[r2SCAN0] SrFe2O6 [P-31m]: net magnetic moment = 0.7 μB/atom
[HSE06] Ni2Co5Fe(100) surface [I4/mmm], t_film = 3.5 Å: net magnetic moment = 2.0 μB/atom
[PBEsol] Cu3Ni2Pt(11-20) surface [P-6m2], t_film = 5.2 Å (remark: doubtful): net magnetic moment = 0.2 μB/atom
[r2SCAN] Mn2TiS4 [C2/m], (010) surface, 4.9 Å film: net magnetic moment = 1.4 μB/atom
[PBEsol] FeCoPdNi [P4mm], (110) surface, 5.4 Å film: net magnetic moment = 1.5 μB/atom
[optPBE-vdW] CeMn2Si2 [I4/mmm]: net magnetic moment = 0.8 μB/atom
[HISS] U3ReO12 [Im-3m]: net magnetic moment = 0.1 μB/atom
[PBEsol+SOC] Pr2Fe2O3Se2 [I4/mmm], (100) surface, 3.9 Å film: net magnetic moment = 1.2 μB/atom